Computed values

a-InGaZnO$_{4}$ (low density, 5.53 g/cc), Zn atom (bonded to 4 O; 3.24 Å from the defect) at interstitial H (charge +1; as a hydroxyl; nearest metals Zn at 2.5 Å, In at 2.6 Å, Zn at 2.6 Å, Ga at 2.7 Å and Zn at 2.9 Å) by r2SCAN (remark: such values missed their lab check; a learned potential made the glass; the structure isn't a minimum in HSE06; includes a lasting rearrangement of the glass) → ⁶⁷Zn quadrupolar coupling constant C_Q 20.2 MHz, asymmetry parameter of the nuclear quadrupole interaction 0.52